Simulation summary

Within r2SCAN, PdAg (space group I4_1/amd) is found to have an absorption cross section per unit volume of a small sphere in water from 400 to 700 nm of 20 μm²/μm³ and an absorption cross section per unit volume of a small sphere in water from 700 to 1350 nm of 5.1 μm²/μm³.

Mn4Co3Ni (space group P4/mmm) was studied in r2SCAN, where its absorption cross section per unit volume of a small sphere in water from 400 to 700 nm equals 11 μm²/μm³ and its absorption cross section per unit volume of a small sphere in water from 700 to 1350 nm equals 6.9 μm²/μm³.

Within r2SCAN, Ca3Mg3In2Ga (space group P-62m) is found to have an absorption cross section per unit volume of a small sphere in water from 400 to 700 nm of 19 μm²/μm³ and an absorption cross section per unit volume of a small sphere in water from 700 to 1350 nm of 4.7 μm²/μm³.

Within r2SCAN, Ta4VRu3 (space group Pmmm) is found to have an absorption cross section per unit volume of a small sphere in water from 400 to 700 nm of 9.3 μm²/μm³ and an absorption cross section per unit volume of a small sphere in water from 700 to 1350 nm of 3.5 μm²/μm³.

Within r2SCAN, Sr2Au4GaSi3 (space group P-4m2) is found to have an absorption cross section per unit volume of a small sphere in water from 400 to 700 nm of 23 μm²/μm³ and an absorption cross section per unit volume of a small sphere in water from 700 to 1350 nm of 6.7 μm²/μm³.

Sc5Al2As (space group I4/mcm) was studied in r2SCAN, where its absorption cross section per unit volume of a small sphere in water from 400 to 700 nm equals 20 μm²/μm³ and its absorption cross section per unit volume of a small sphere in water from 700 to 1350 nm equals 4.9 μm²/μm³.

Within r2SCAN, Mg3Ag4Al (space group R-3m) is found to have an absorption cross section per unit volume of a small sphere in water from 400 to 700 nm of 11 μm²/μm³ and an absorption cross section per unit volume of a small sphere in water from 700 to 1350 nm of 5.3 μm²/μm³.

Within r²SCAN+U, BiCoPtO6 (space group P-31c) is found to have an absorption cross section per unit volume of a small sphere in water from 400 to 700 nm of 11 μm²/μm³ and an absorption cross section per unit volume of a small sphere in water from 700 to 1350 nm of 15 μm²/μm³.

Within r2SCAN, Co2Ni3Ir (space group Cmmm) is found to have an absorption cross section per unit volume of a small sphere in water from 400 to 700 nm of 11 μm²/μm³ and an absorption cross section per unit volume of a small sphere in water from 700 to 1350 nm of 3.3 μm²/μm³.

Ba2Au6GaBi (space group C2/m) was studied in r2SCAN, where its absorption cross section per unit volume of a small sphere in water from 400 to 700 nm equals 24 μm²/μm³ and its absorption cross section per unit volume of a small sphere in water from 700 to 1350 nm equals 5.0 μm²/μm³.

Ba2Pd4InAs3 (space group P-4m2) was studied in r2SCAN, where its absorption cross section per unit volume of a small sphere in water from 400 to 700 nm equals 27 μm²/μm³ and its absorption cross section per unit volume of a small sphere in water from 700 to 1350 nm equals 7.6 μm²/μm³.

Within r²SCAN+rVV10, CuNb2S4 (space group P3m1) is found to have an absorption cross section per unit volume of a small sphere in water from 400 to 700 nm of 6.4 μm²/μm³ and an absorption cross section per unit volume of a small sphere in water from 700 to 1350 nm of 2.3 μm²/μm³.